{"formula": "monoclinic LaYNb2O8 (lanthanum yttrium niobium oxide)", "sg": "C2, monoclinic", "case": "O-site P (P_O) (site 2 of 4), 6.25% P doping", "xc": "vdW-DF", "total spin magnetic moment of the cell [μ_B]": 1, "highest spin moment of any atom [μ_B]": 0.517}
{"formula": "Ga3AlAs2Sb2", "sg": "P3m1", "xc": "PBEsol", "calculated band-gap energy [eV]": 0.00}